Relaxed structures from a DFT study of the ligand transfer F* + AlCl(CH3)2 → CH3* + AlFCl(CH3), which hands CH3 to a top Al atom (originally bonded to 2 O and 2 F; already with 1 CH3 in place of as many F) on fluorinated α-Al2O3(0001), with 10.2 F per nm²

They can include metastable forms and reference structures, such as a clean host or a free molecule. Learned potentials proposed many of the starting structures, and made any amorphous part.

A slab (Al57C3ClF27H9O70), relaxed in r2SCAN+rVV10 with the first 42 atoms held:
167
Lattice="12.5758 0 0 -6.2879 10.891 0 0 0 30" pbc="T T F"
F 8.126 1.446 6.001
F 3.639 3.002 6.001
F -0.848 4.56 6
F 7.23 6.113 6.001
F 2.74 7.672 6
F -1.755 9.225 6
F 6.331 10.783 6
Al 0.031 0.167 7.603
Al 8.114 1.724 7.604
Al 3.624 3.28 7.603
Al -0.867 4.836 7.604
Al 7.217 6.391 7.604
Al 2.726 7.947 7.604
Al -1.766 9.503 7.603
F 8.436 0.029 8.319
F 3.944 1.584 8.319
F -0.547 3.14 8.318
F 7.538 4.697 8.318
F 3.046 6.253 8.318
F -1.445 7.808 8.318
F 6.639 9.364 8.318
O 11.106 0.622 8.385
O 1.325 1.072 8.357
O 6.614 2.178 8.385
O 9.409 2.628 8.357
O 2.123 3.734 8.385
O 4.918 4.184 8.357
O -2.368 5.29 8.385
O 0.427 5.74 8.357
O 5.716 6.846 8.385
O -4.065 7.295 8.357
O 1.225 8.402 8.385
O 4.02 8.852 8.357
O -3.267 9.957 8.384
O -0.472 10.407 8.357
Al 5.508 1.033 9.221
Al 1.017 2.589 9.221
Al 9.102 4.145 9.221
Al 4.61 5.701 9.221
Al 0.118 7.257 9.221
Al -4.372 8.813 9.221
Al 3.712 10.369 9.221
Al 2.663 0.47 9.542
Al 10.747 2.026 9.542
Al 6.257 3.582 9.542
Al 1.763 5.137 9.544
Al -2.727 6.693 9.542
Al 5.358 8.249 9.541
Al 0.865 9.805 9.543
O 4.289 0.11 10.466
O 6.814 0.526 10.488
O 9.611 0.9 10.468
O -0.202 1.666 10.47
O 2.321 2.082 10.488
O 5.12 2.456 10.466
O 7.884 3.22 10.466
O 10.408 3.634 10.487
O 0.626 4.012 10.47
O 3.39 4.779 10.468
O 5.913 5.196 10.484
O 8.713 5.567 10.464
O -1.099 6.334 10.467
O 1.424 6.749 10.49
O 4.22 7.125 10.468
O 6.982 7.891 10.464
O -3.066 8.306 10.484
O -0.271 8.678 10.468
O 2.493 9.445 10.47
O 5.016 9.861 10.489
O -4.763 10.236 10.466
Al 0.015 0.011 11.295
Al 8.1 1.567 11.296
Al 3.61 3.122 11.293
Al -0.888 4.678 11.298
Al 7.202 6.233 11.293
Al 2.709 7.789 11.295
Al -1.783 9.343 11.295
Al 5.379 1.029 11.821
Al 0.884 2.587 11.822
Al 8.967 4.144 11.825
Al 4.481 5.699 11.819
Al -0.019 7.253 11.825
Al -4.506 8.809 11.816
Al 3.58 10.367 11.821
O 8.356 0.14 12.649
O 11.155 0.515 12.631
O 3.867 1.697 12.642
O 6.664 2.073 12.629
O 2.17 3.627 12.631
O 4.695 4.045 12.647
O 7.447 4.803 12.633
O -2.309 5.178 12.616
O 5.763 6.739 12.632
O 8.285 7.16 12.633
O 1.271 8.294 12.634
O -3.221 9.848 12.623
O -0.693 10.261 12.645
O 1.104 0.929 12.653
O 9.186 2.489 12.658
O -0.625 3.248 12.662
O 0.208 5.596 12.655
O 2.97 6.365 12.655
O -1.53 7.912 12.658
O 3.798 8.71 12.655
O 6.561 9.475 12.653
Al 2.74 0.569 13.572
Al 10.809 2.129 13.587
Al 6.323 3.685 13.583
Al 1.833 5.238 13.576
Al -2.682 6.775 13.597
Al 5.43 8.345 13.577
Al 0.93 9.911 13.577
Al 12.461 0.005 13.888
Al 7.957 1.566 13.891
Al 3.487 3.117 13.885
Al -1.022 4.677 13.892
Al 7.089 6.222 13.886
Al 2.58 7.787 13.889
Al -1.916 9.336 13.885
O 6.857 0.42 14.733
O 2.377 1.974 14.728
O 5.967 5.093 14.733
F 8.668 5.686 14.691
O 1.477 6.644 14.74
O -3.021 8.202 14.74
O 5.066 9.753 14.74
O -2.218 10.854 14.748
F 9.542 1.003 14.778
O -0.425 1.517 14.77
F 5.047 2.58 14.786
O 7.659 3.086 14.776
O 10.458 3.546 14.756
F 0.55 4.121 14.822
O 3.169 4.631 14.763
O -1.314 6.19 14.767
F 4.141 7.233 14.824
O 6.764 7.739 14.763
F -0.348 8.792 14.815
O 2.271 9.3 14.768
F -4.845 10.344 14.817
Al 0.878 2.426 15.496
Al 4.467 5.538 15.505
Al -0.027 7.103 15.506
Al -4.522 8.649 15.511
Al 3.563 10.216 15.504
Al 5.356 0.854 15.57
Al 8.978 3.829 15.666
F 9.23 2.555 16.931
F 0.904 2.639 17.116
F 4.473 5.74 17.126
F -0.051 7.343 17.122
F -4.532 8.901 17.126
F 3.538 10.491 17.117
Cl 8.683 5.183 17.415
C 5.3 1.146 17.46
H 4.309 1.471 17.787
H 6.014 1.912 17.769
H 5.542 0.239 18.021
H -0.817 4.083 18.353
Al 9.356 3.217 18.627
C -1.386 3.549 19.117
H -0.837 2.629 19.33
H 6.953 3.124 19.538
H 7.71 1.537 19.596
C 7.895 2.606 19.731
H -1.354 4.159 20.025
H 8.134 2.755 20.787

A slab (Al57C3ClF27H9O70), relaxed in r2SCAN+rVV10 with the first 42 atoms held:
167
Lattice="12.5758 0 0 -6.2879 10.891 0 0 0 30" pbc="T T F"
F 8.126 1.446 6.001
F 3.639 3.002 6.001
F -0.848 4.56 6
F 7.23 6.113 6.001
F 2.74 7.672 6
F -1.755 9.225 6
F 6.331 10.783 6
Al 0.031 0.167 7.603
Al 8.114 1.724 7.604
Al 3.624 3.28 7.603
Al -0.867 4.836 7.604
Al 7.217 6.391 7.604
Al 2.726 7.947 7.604
Al -1.766 9.503 7.603
F 8.436 0.029 8.319
F 3.944 1.584 8.319
F -0.547 3.14 8.318
F 7.538 4.697 8.318
F 3.046 6.253 8.318
F -1.445 7.808 8.318
F 6.639 9.364 8.318
O 11.106 0.622 8.385
O 1.325 1.072 8.357
O 6.614 2.178 8.385
O 9.409 2.628 8.357
O 2.123 3.734 8.385
O 4.918 4.184 8.357
O -2.368 5.29 8.385
O 0.427 5.74 8.357
O 5.716 6.846 8.385
O -4.065 7.295 8.357
O 1.225 8.402 8.385
O 4.02 8.852 8.357
O -3.267 9.957 8.384
O -0.472 10.407 8.357
Al 5.508 1.033 9.221
Al 1.017 2.589 9.221
Al 9.102 4.145 9.221
Al 4.61 5.701 9.221
Al 0.118 7.257 9.221
Al -4.372 8.813 9.221
Al 3.712 10.369 9.221
Al 2.663 0.47 9.542
Al 10.747 2.025 9.541
Al 6.255 3.581 9.544
Al 1.765 5.137 9.542
Al -2.727 6.694 9.543
Al 5.358 8.25 9.543
Al 0.864 9.805 9.544
O 4.29 0.111 10.465
O 6.814 0.524 10.486
O 9.609 0.9 10.467
O -0.205 1.669 10.462
O 2.322 2.085 10.484
O 5.118 2.456 10.468
O 7.882 3.223 10.467
O 10.406 3.638 10.488
O 0.628 4.014 10.467
O 3.391 4.779 10.469
O 5.915 5.195 10.489
O 8.713 5.568 10.469
O -1.1 6.333 10.47
O 1.424 6.749 10.49
O 4.221 7.124 10.47
O 6.986 7.886 10.469
O -3.066 8.301 10.488
O -0.272 8.677 10.47
O 2.492 9.444 10.469
O 5.015 9.862 10.485
O -4.761 10.234 10.463
Al 0.017 0.012 11.291
Al 8.096 1.565 11.293
Al 3.608 3.12 11.297
Al -0.884 4.677 11.294
Al 7.203 6.232 11.296
Al 2.71 7.79 11.296
Al -1.785 9.347 11.298
Al 5.368 1.029 11.826
Al 0.888 2.587 11.816
Al 8.968 4.141 11.822
Al 4.479 5.699 11.82
Al -0.015 7.255 11.822
Al -4.504 8.811 11.824
Al 3.582 10.366 11.819
O 11.153 0.514 12.629
O 1.099 0.939 12.63
O 6.662 2.069 12.622
O 9.187 2.484 12.65
O 2.17 3.629 12.632
O 4.695 4.045 12.648
O -2.32 5.182 12.631
O 5.764 6.741 12.637
O 1.272 8.292 12.633
O 6.551 9.472 12.628
O -3.207 9.844 12.616
O -0.692 10.262 12.647
O 8.359 0.137 12.651
O 3.856 1.692 12.652
O -0.623 3.252 12.65
O 7.455 4.807 12.652
O 0.205 5.598 12.656
O 2.969 6.364 12.657
O 8.29 7.154 12.662
O -1.524 7.915 12.663
O 3.798 8.709 12.654
Al 2.713 0.552 13.601
Al 10.817 2.12 13.57
Al 6.315 3.677 13.581
Al 1.833 5.236 13.579
Al -2.659 6.796 13.586
Al 5.434 8.36 13.574
Al 0.928 9.908 13.578
Al 12.483 0.002 13.884
Al 7.959 1.556 13.885
Al 3.48 3.109 13.889
Al -1.014 4.671 13.886
Al 7.069 6.234 13.892
Al 2.58 7.786 13.89
Al -1.92 9.351 13.893
O 6.859 0.417 14.731
O 2.37 1.982 14.741
O 10.46 3.525 14.729
O 5.966 5.092 14.739
O 1.471 6.643 14.742
O 5.073 9.759 14.734
F -4.806 10.362 14.677
F 9.531 1.013 14.812
O -0.424 1.516 14.76
F 5.049 2.584 14.786
O 7.656 3.071 14.757
F 0.546 4.121 14.822
O 3.17 4.63 14.765
F 8.643 5.652 14.798
O -1.324 6.182 14.77
F 4.141 7.236 14.82
O 6.766 7.758 14.773
O -3.015 8.209 14.761
F -0.346 8.791 14.809
O 2.273 9.299 14.767
O -2.209 10.862 14.764
Al 0.866 2.422 15.508
Al 8.957 3.96 15.504
Al 4.462 5.542 15.507
Al -0.034 7.102 15.506
Al 3.569 10.213 15.499
Al 5.369 0.863 15.579
Al -4.492 8.503 15.667
F -4.703 9.707 16.947
F 0.872 2.633 17.129
F 8.952 4.078 17.132
F 4.462 5.789 17.122
F -0.079 7.382 17.116
F 3.57 10.449 17.116
Cl 8.291 7.056 17.429
C 5.351 1.174 17.47
H 4.375 1.529 17.812
H 6.092 1.925 17.759
H 5.581 0.269 18.038
H 5.316 8.446 18.425
Al -4.773 8.97 18.656
H -2.269 9.265 19.042
C 5.945 8.938 19.172
H 5.544 9.945 19.313
C -3.177 9.527 19.591
H -3.162 10.608 19.759
H 5.796 8.402 20.113
H -3.103 9.054 20.574

A slab (Al57C3ClF27H9O70), relaxed in r2SCAN+rVV10 with the first 42 atoms held:
167
Lattice="12.5758 0 0 -6.2879 10.891 0 0 0 30" pbc="T T F"
F 8.126 1.446 6.001
F 3.639 3.002 6.001
F -0.848 4.56 6
F 7.23 6.113 6.001
F 2.74 7.672 6
F -1.755 9.225 6
F 6.331 10.783 6
Al 0.031 0.167 7.603
Al 8.114 1.724 7.604
Al 3.624 3.28 7.603
Al -0.867 4.836 7.604
Al 7.217 6.391 7.604
Al 2.726 7.947 7.604
Al -1.766 9.503 7.603
F 8.436 0.029 8.319
F 3.944 1.584 8.319
F -0.547 3.14 8.318
F 7.538 4.697 8.318
F 3.046 6.253 8.318
F -1.445 7.808 8.318
F 6.639 9.364 8.318
O 11.106 0.622 8.385
O 1.325 1.072 8.357
O 6.614 2.178 8.385
O 9.409 2.628 8.357
O 2.123 3.734 8.385
O 4.918 4.184 8.357
O -2.368 5.29 8.385
O 0.427 5.74 8.357
O 5.716 6.846 8.385
O -4.065 7.295 8.357
O 1.225 8.402 8.385
O 4.02 8.852 8.357
O -3.267 9.957 8.384
O -0.472 10.407 8.357
Al 5.508 1.033 9.221
Al 1.017 2.589 9.221
Al 9.102 4.145 9.221
Al 4.61 5.701 9.221
Al 0.118 7.257 9.221
Al -4.372 8.813 9.221
Al 3.712 10.369 9.221
Al 2.663 0.47 9.542
Al 10.747 2.026 9.541
Al 6.255 3.58 9.543
Al 1.765 5.137 9.542
Al -2.727 6.694 9.541
Al 5.358 8.25 9.541
Al 0.865 9.806 9.543
O 4.29 0.112 10.465
O 6.814 0.526 10.487
O 9.61 0.901 10.467
O -0.204 1.668 10.465
O 2.322 2.084 10.485
O 5.119 2.457 10.469
O 7.883 3.222 10.468
O 10.406 3.637 10.489
O 0.627 4.013 10.468
O 3.39 4.778 10.469
O 5.915 5.195 10.488
O 8.713 5.567 10.468
O -1.1 6.332 10.469
O 1.424 6.749 10.489
O 4.221 7.124 10.468
O 6.985 7.887 10.466
O -3.066 8.302 10.486
O -0.272 8.678 10.468
O 2.492 9.445 10.469
O 5.015 9.863 10.486
O -4.761 10.235 10.463
Al 0.017 0.012 11.293
Al 8.097 1.565 11.295
Al 3.607 3.119 11.297
Al -0.884 4.677 11.295
Al 7.203 6.233 11.292
Al 2.71 7.791 11.294
Al -1.785 9.347 11.296
Al 5.369 1.03 11.827
Al 0.886 2.586 11.818
Al 8.968 4.142 11.821
Al 4.479 5.698 11.818
Al -0.014 7.255 11.82
Al -4.504 8.812 11.822
Al 3.583 10.368 11.819
O 11.154 0.514 12.631
O 1.1 0.938 12.637
O 6.663 2.071 12.627
O 2.169 3.627 12.632
O 4.694 4.044 12.649
O 7.453 4.806 12.649
O -2.319 5.181 12.63
O 5.762 6.742 12.631
O 1.273 8.294 12.631
O 6.552 9.475 12.629
O -3.209 9.845 12.616
O -0.691 10.262 12.645
O 8.36 0.14 12.652
O 3.856 1.692 12.653
O 9.187 2.487 12.655
O -0.625 3.251 12.655
O 0.206 5.597 12.655
O 2.97 6.364 12.654
O 8.289 7.155 12.654
O -1.522 7.915 12.659
O 3.798 8.709 12.652
Al 2.715 0.551 13.603
Al 10.816 2.12 13.577
Al 6.315 3.678 13.582
Al 1.835 5.236 13.575
Al -2.66 6.795 13.581
Al 5.433 8.361 13.571
Al 0.929 9.91 13.577
Al 12.482 0.001 13.888
Al 7.961 1.561 13.89
Al 3.48 3.107 13.889
Al -1.013 4.67 13.888
Al 7.067 6.237 13.883
Al 2.581 7.787 13.886
Al -1.919 9.35 13.89
O 6.861 0.419 14.733
O 2.369 1.98 14.744
O 10.457 3.529 14.741
O 5.969 5.094 14.737
O 1.475 6.643 14.736
O 5.068 9.758 14.731
F -4.812 10.354 14.706
F 9.531 1.013 14.815
O -0.426 1.516 14.764
F 5.05 2.584 14.791
O 7.661 3.077 14.767
F 0.547 4.119 14.823
O 3.169 4.629 14.762
F 8.648 5.665 14.767
O -1.322 6.182 14.769
F 4.139 7.234 14.821
O 6.761 7.76 14.762
O -3.009 8.207 14.752
F -0.345 8.792 14.806
O 2.272 9.299 14.765
O -2.207 10.863 14.758
Al 0.866 2.42 15.513
Al 8.953 3.993 15.5
Al 4.461 5.541 15.499
Al -0.029 7.103 15.497
Al 3.567 10.212 15.501
Al 5.367 0.859 15.579
Al -4.486 8.481 15.663
F 8.254 7.146 16.876
F 0.859 2.642 17.132
F 8.918 4.254 17.116
F 4.464 5.771 17.117
F -0.057 7.382 17.108
F 3.558 10.448 17.117
Cl -4.611 9.805 17.443
C 5.337 1.139 17.476
H 4.388 1.575 17.803
H 6.137 1.807 17.806
H 5.461 0.2 18.022
Al -4.381 7.687 18.612
H 5.654 7.371 18.657
H -1.838 8.003 18.694
C 6.467 7.316 19.383
C -2.614 7.659 19.38
H -2.338 6.644 19.683
H 6.433 6.316 19.824
H 6.239 8.024 20.185
H -2.563 8.282 20.277

A slab (Al57C3ClF27H9O70), relaxed in r2SCAN+rVV10 with the first 42 atoms held:
167
Lattice="12.5758 0 0 -6.2879 10.891 0 0 0 30" pbc="T T F"
F 8.126 1.446 6.001
F 3.639 3.002 6.001
F -0.848 4.56 6
F 7.23 6.113 6.001
F 2.74 7.672 6
F -1.755 9.225 6
F 6.331 10.783 6
Al 0.031 0.167 7.603
Al 8.114 1.724 7.604
Al 3.624 3.28 7.603
Al -0.867 4.836 7.604
Al 7.217 6.391 7.604
Al 2.726 7.947 7.604
Al -1.766 9.503 7.603
F 8.436 0.029 8.319
F 3.944 1.584 8.319
F -0.547 3.14 8.318
F 7.538 4.697 8.318
F 3.046 6.253 8.318
F -1.445 7.808 8.318
F 6.639 9.364 8.318
O 11.106 0.622 8.385
O 1.325 1.072 8.357
O 6.614 2.178 8.385
O 9.409 2.628 8.357
O 2.123 3.734 8.385
O 4.918 4.184 8.357
O -2.368 5.29 8.385
O 0.427 5.74 8.357
O 5.716 6.846 8.385
O -4.065 7.295 8.357
O 1.225 8.402 8.385
O 4.02 8.852 8.357
O -3.267 9.957 8.384
O -0.472 10.407 8.357
Al 5.508 1.033 9.221
Al 1.017 2.589 9.221
Al 9.102 4.145 9.221
Al 4.61 5.701 9.221
Al 0.118 7.257 9.221
Al -4.372 8.813 9.221
Al 3.712 10.369 9.221
Al 2.663 0.47 9.541
Al 10.746 2.025 9.544
Al 6.256 3.581 9.543
Al 1.765 5.138 9.542
Al -2.726 6.694 9.542
Al 5.356 8.249 9.544
Al 0.866 9.805 9.543
O 4.287 0.112 10.463
O 6.815 0.527 10.484
O 9.61 0.9 10.47
O -0.202 1.665 10.469
O 2.32 2.082 10.487
O 5.119 2.457 10.466
O 7.883 3.222 10.469
O 10.406 3.638 10.487
O 0.628 4.012 10.466
O 3.391 4.779 10.467
O 5.916 5.195 10.488
O 8.712 5.568 10.468
O -1.1 6.331 10.466
O 1.425 6.747 10.487
O 4.22 7.124 10.469
O 6.984 7.889 10.469
O -3.069 8.306 10.485
O -0.27 8.678 10.463
O 2.494 9.446 10.467
O 5.017 9.861 10.489
O -4.763 10.236 10.467
Al 0.015 0.009 11.294
Al 8.097 1.563 11.3
Al 3.608 3.122 11.293
Al -0.882 4.678 11.29
Al 7.202 6.234 11.295
Al 2.706 7.791 11.298
Al -1.78 9.347 11.295
Al 5.377 1.029 11.82
Al 0.887 2.585 11.819
Al 8.967 4.14 11.821
Al 4.477 5.7 11.82
Al -0.012 7.257 11.823
Al -4.501 8.811 11.82
Al 3.572 10.365 11.825
O 11.152 0.514 12.633
O 3.864 1.697 12.645
O 6.664 2.071 12.625
O -0.63 3.251 12.645
O 2.173 3.626 12.626
O 4.696 4.046 12.646
O -2.324 5.184 12.631
O 5.764 6.738 12.632
O -1.531 7.919 12.63
O 1.283 8.291 12.619
O -3.218 9.848 12.63
O -0.697 10.27 12.633
O 8.35 0.133 12.661
O 1.104 0.93 12.655
O 9.187 2.485 12.653
O 7.458 4.805 12.656
O 0.203 5.6 12.652
O 2.969 6.361 12.658
O 8.289 7.152 12.652
O 3.801 8.709 12.654
O 6.563 9.475 12.654
Al 2.744 0.566 13.579
Al 10.812 2.127 13.573
Al 6.315 3.674 13.583
Al 1.83 5.237 13.58
Al -2.651 6.806 13.571
Al 5.424 8.351 13.578
Al 0.908 9.888 13.605
Al 12.464 0.009 13.888
Al 7.955 1.549 13.892
Al 3.484 3.114 13.886
Al -1.018 4.681 13.881
Al 7.072 6.229 13.888
Al 2.569 7.789 13.891
Al -1.89 9.34 13.893
O 6.852 0.42 14.743
O 2.375 1.974 14.737
O 10.46 3.535 14.736
O 5.966 5.09 14.739
O -3.015 8.202 14.73
F -0.319 8.793 14.71
O 5.071 9.758 14.74
F 9.534 1.016 14.814
O -0.424 1.523 14.767
F 5.049 2.584 14.778
O 7.662 3.072 14.762
F 0.563 4.107 14.76
O 3.167 4.627 14.765
F 8.631 5.677 14.82
O -1.327 6.2 14.763
O 1.479 6.649 14.751
F 4.145 7.236 14.815
O 6.764 7.744 14.766
O 2.279 9.3 14.768
F -4.843 10.347 14.819
O -2.214 10.856 14.759
Al 0.873 2.437 15.499
Al 8.953 3.984 15.498
Al 4.46 5.542 15.499
Al -4.514 8.656 15.502
Al 3.565 10.215 15.505
Al 5.359 0.858 15.586
Al 0.002 6.918 15.664
F 0.189 5.569 16.86
F 0.87 2.707 17.114
F 8.934 4.216 17.116
F 4.433 5.779 17.116
F -4.5 8.892 17.118
F 3.537 10.462 17.12
C 5.306 1.228 17.466
Cl -0.176 8.206 17.459
H 4.35 1.675 17.754
H 6.095 1.925 17.763
H 5.43 0.327 18.07
Al 0.111 6.067 18.604
H -2.443 5.871 18.723
H 2.643 6.47 18.701
C -1.598 5.588 19.353
C 1.872 6.107 19.384
H -1.663 4.506 19.496
H 2.179 5.108 19.709
H -1.746 6.048 20.333
H 1.891 6.747 20.271

A slab (Al57C3ClF27H9O70), relaxed in r2SCAN+rVV10 with the first 42 atoms held:
167
Lattice="12.5758 0 0 -6.2879 10.891 0 0 0 30" pbc="T T F"
F 8.126 1.446 6.001
F 3.639 3.002 6.001
F -0.848 4.56 6
F 7.23 6.113 6.001
F 2.74 7.672 6
F -1.755 9.225 6
F 6.331 10.783 6
Al 0.031 0.167 7.603
Al 8.114 1.724 7.604
Al 3.624 3.28 7.603
Al -0.867 4.836 7.604
Al 7.217 6.391 7.604
Al 2.726 7.947 7.604
Al -1.766 9.503 7.603
F 8.436 0.029 8.319
F 3.944 1.584 8.319
F -0.547 3.14 8.318
F 7.538 4.697 8.318
F 3.046 6.253 8.318
F -1.445 7.808 8.318
F 6.639 9.364 8.318
O 11.106 0.622 8.385
O 1.325 1.072 8.357
O 6.614 2.178 8.385
O 9.409 2.628 8.357
O 2.123 3.734 8.385
O 4.918 4.184 8.357
O -2.368 5.29 8.385
O 0.427 5.74 8.357
O 5.716 6.846 8.385
O -4.065 7.295 8.357
O 1.225 8.402 8.385
O 4.02 8.852 8.357
O -3.267 9.957 8.384
O -0.472 10.407 8.357
Al 5.508 1.033 9.221
Al 1.017 2.589 9.221
Al 9.102 4.145 9.221
Al 4.61 5.701 9.221
Al 0.118 7.257 9.221
Al -4.372 8.813 9.221
Al 3.712 10.369 9.221
Al 2.663 0.47 9.542
Al 10.747 2.025 9.541
Al 6.255 3.581 9.544
Al 1.765 5.138 9.542
Al -2.727 6.694 9.543
Al 5.359 8.25 9.543
Al 0.864 9.805 9.544
O 4.29 0.111 10.465
O 6.814 0.524 10.486
O 9.61 0.9 10.467
O -0.205 1.669 10.462
O 2.322 2.085 10.483
O 5.118 2.456 10.467
O 7.882 3.223 10.467
O 10.406 3.638 10.488
O 0.628 4.014 10.467
O 3.391 4.779 10.468
O 5.915 5.195 10.49
O 8.713 5.568 10.469
O -1.1 6.333 10.47
O 1.424 6.749 10.49
O 4.222 7.124 10.47
O 6.986 7.886 10.469
O -3.066 8.301 10.488
O -0.272 8.678 10.469
O 2.492 9.444 10.469
O 5.015 9.862 10.485
O -4.761 10.234 10.462
Al 0.017 0.012 11.291
Al 8.097 1.565 11.293
Al 3.608 3.12 11.296
Al -0.884 4.677 11.294
Al 7.203 6.232 11.297
Al 2.71 7.79 11.296
Al -1.786 9.347 11.298
Al 5.369 1.029 11.826
Al 0.887 2.587 11.816
Al 8.968 4.141 11.822
Al 4.48 5.699 11.82
Al -0.015 7.255 11.822
Al -4.504 8.811 11.824
Al 3.582 10.366 11.819
O 11.154 0.513 12.629
O 1.099 0.939 12.63
O 6.662 2.069 12.622
O 2.169 3.629 12.63
O 4.695 4.045 12.647
O -2.32 5.183 12.631
O 5.764 6.741 12.638
O 1.272 8.293 12.633
O 6.551 9.473 12.628
O -3.207 9.844 12.615
O -0.692 10.262 12.646
O 8.359 0.137 12.651
O 3.856 1.692 12.652
O 9.187 2.484 12.65
O -0.623 3.253 12.65
O 7.455 4.807 12.653
O 0.206 5.598 12.656
O 2.969 6.364 12.656
O 8.29 7.154 12.663
O -1.523 7.916 12.662
O 3.798 8.709 12.654
Al 2.713 0.552 13.601
Al 10.818 2.12 13.57
Al 6.314 3.677 13.582
Al 1.834 5.237 13.576
Al -2.659 6.796 13.586
Al 5.434 8.36 13.575
Al 0.929 9.908 13.578
Al 12.483 0.002 13.883
Al 7.96 1.556 13.885
Al 3.479 3.109 13.887
Al -1.014 4.671 13.886
Al 7.069 6.234 13.894
Al 2.58 7.787 13.89
Al -1.919 9.351 13.892
O 6.859 0.417 14.731
O 2.37 1.982 14.739
O 10.46 3.525 14.729
O 5.965 5.092 14.74
O 1.471 6.644 14.742
O 5.073 9.759 14.732
F -4.805 10.362 14.678
F 9.531 1.012 14.813
O -0.423 1.516 14.761
F 5.048 2.585 14.785
O 7.656 3.072 14.758
F 0.545 4.12 14.823
O 3.169 4.631 14.762
F 8.643 5.652 14.798
O -1.325 6.182 14.77
F 4.141 7.235 14.82
O 6.766 7.758 14.775
O -3.015 8.211 14.76
F -0.346 8.791 14.808
O 2.273 9.299 14.767
O -2.208 10.863 14.763
Al 0.867 2.423 15.508
Al 8.958 3.96 15.504
Al 4.46 5.54 15.506
Al -0.034 7.102 15.506
Al 3.57 10.213 15.5
Al 5.369 0.863 15.579
Al -4.491 8.504 15.667
F -4.707 9.703 16.951
F 0.878 2.638 17.129
F 8.955 4.076 17.132
F 4.452 5.781 17.122
F -0.082 7.381 17.116
F 3.576 10.445 17.117
Cl 8.307 7.053 17.426
C 5.359 1.177 17.469
H 6.086 1.947 17.746
H 4.38 1.508 17.824
H 5.62 0.279 18.036
H 5.33 8.479 18.447
Al -4.75 8.963 18.661
H -2.246 9.318 18.981
C 5.979 8.916 19.21
H 5.592 9.915 19.426
C -3.142 9.524 19.572
H -3.151 10.594 19.797
H 5.845 8.32 20.117
H -3.019 9.001 20.524
